## TiSi (space group Cmmm), +2.4% biaxial strain in the (100) plane
DFT (PBEsol) results
average DOS within approximately ±0.2 eV of the Fermi level: 0.586 states/eV per atom
E_strained − E_unstrained: 9.017 meV atom⁻¹
avg. in-plane stress (+ = tension): 4.281 GPa

## Ge6 Hf1 Si4 Sn1 (space group C222, orthorhombic)
DFT (PBE) results
density: 4.795 g/cc
avg. NN distance rNN: 2.473 Å
unit-cell edge length a: 5.640 Å
length of lattice vector b: 18.41 Å
c: 5.638 Å
average nearest-neighbor distance at the 4-coordinate Hf site: 2.639 Å

## Ge1 O5 Zn4 (space group R3m, rhombohedral)
SevenNet-0 (machine-learned potential) results
atomic volume: 13.1 Å3/atom

## Ag1 Ba2 In1 O4 (space group P4/mmm, tetragonal)
DFT (PBE) results
ε(0): 30.7